First-principles data

Ag$_{10}$P$_2$S$_8$ICl$_3$ (No. 8) / PBE / mean Cl–neighbor distance (3 nearest neighbors) 2.651 angstrom / mean I–neighbor distance (3 nearest neighbors) 2.836 angstrom